orthorhombic Cr1 Ni4 [Immm, No. 71]; r²SCAN; net magnetic moment: 0.44 μB per atom
tetragonal Co2 Fe1 O4 [P4122, No. 91]; r2SCAN+U; net magnetic moment: 0.29 μB per atom [measured: Co2 Fe1 O4 (spinel, Fd-3m): saturation moment per atom = 0.143 μB]
monoclinic P3 Sr5 [C2/m, No. 12]; r2SCAN+rVV10; net magnetic moment: 0.00 μB per atom
hexagonal Ni1 Pt3 [P-6m2, No. 187]; r²SCAN; net magnetic moment: 0.45 μB per atom
cubic Ni2 Sn1 Yb1 [Fm-3m, No. 225]; r²SCAN; net magnetic moment: 0.13 μB per atom
tetragonal Ca4 Sr1 Zn1 [P4/mmm, No. 123]; r²SCAN; net magnetic moment: 0.00 μB per atom
rhombohedral B1 Br12 Y7 [R-3, No. 148]; r2SCAN+rVV10; net magnetic moment: 0.00 μB per atom
tetragonal C4 Ta1 Zr4 [I4/m, No. 87]; r²SCAN; net magnetic moment: 0.00 μB per atom
LaGaIrO6 [P-31c]; r²SCAN; net magnetic moment: 0.00 μB per atom
triclinic Ba2 Sr13 [P-1, No. 2]; r²SCAN; net magnetic moment: 0.00 μB per atom
rhombohedral Ba1 La2 Rh1 [R3m, No. 160]; r²SCAN; net magnetic moment: 0.00 μB per atom
C13H5Cl4N2S [P-1]; r2SCAN+rVV10; net magnetic moment: 0.00 μB per atom
monoclinic Br5 Co1 La4 [C2/m, No. 12]; r2SCAN+rVV10; net magnetic moment: 0.00 μB per atom
monoclinic Li4 Pu3 S8 Ti1 [C2/m, No. 12]; r²SCAN; net magnetic moment: 1.00 μB per atom
tetragonal Ba1 Sr2 Zn1 [P4mm, No. 99]; r²SCAN; net magnetic moment: 0.01 μB per atom
WMnAl [I4mm]; r²SCAN; net magnetic moment: 0.00 μB per atom
rhombohedral Am1 O6 Ra2 Ta1 [R-3, No. 148]; r²SCAN; net magnetic moment: 0.60 μB per atom
monoclinic Au1 Ba5 I5 [C2/m, No. 12]; r2SCAN+rVV10; net magnetic moment: 0.00 μB per atom
NiPdF5 [P-1]; r2SCAN+U; net magnetic moment: 0.00 μB per atom
rhombohedral Ba2 Mg3 Sr2 [R-3m, No. 166]; r²SCAN; net magnetic moment: 0.00 μB per atom
orthorhombic Ba5 P1 Sb2 [Pnma, No. 62]; r2SCAN+rVV10; net magnetic moment: 0.00 μB per atom
Ba4RhPd [C2/c]; r2SCAN+rVV10; net magnetic moment: 0.00 μB per atom
orthorhombic Ca5 P1 Sb2 [Pnma, No. 62]; r2SCAN+rVV10; net magnetic moment: 0.00 μB per atom
monoclinic O6 Rb5 U1 [C2/m, No. 12]; r²SCAN; net magnetic moment: 0.00 μB per atom